r2SCAN gives Sc2Mg6Zr in P6/mmm, no. 191 a ħω_p (intraband, unscreened) of 4.19 eV, a smallest principal value of unscreened ħω_p of 3.41 eV, a lowest plasmon frequency of 3.20 eV, an extent of the optically clear region above the plasmon energy of 0.00 eV, a negative of the ratio of the real to the imaginary part of the permittivity at 633 nm of 0.67 and a total solar absorptance of an opaque surface of 35 %. r2SCAN gives V2MoRu in P4/mmm, no. 123 a ħω_p (intraband, unscreened) of 5.04 eV, a smallest principal value of unscreened ħω_p of 4.97 eV, a lowest plasmon frequency of 11.12 eV, a negative of the ratio of the real to the imaginary part of the permittivity at 633 nm of 0.07, a total solar absorptance of an opaque surface of 34 % and a daylight transmittance of a 10 nm film of 12 %. r2SCAN gives CaMgPd4Sn2 in R-3m, no. 166 a ħω_p (intraband, unscreened) of 6.27 eV, a smallest principal value of unscreened ħω_p of 5.45 eV, a lowest plasmon frequency of 12.26 eV, a negative of the ratio of the real to the imaginary part of the permittivity at 633 nm of 0.65, a total solar absorptance of an opaque surface of 35 % and a daylight transmittance of a 10 nm film of 46 %. r2SCAN gives Ag8ZnAl4 in C2/m a ħω_p (intraband, unscreened) of 7.14 eV, a smallest principal value of unscreened ħω_p of 6.50 eV, a negative of the ratio of the real to the imaginary part of the permittivity at 633 nm of 0.83, a total solar absorptance of an opaque surface of 23 %, a daylight transmittance of a 10 nm film of 23 % and a spectral extent of optical hyperbolicity of 0.00 eV.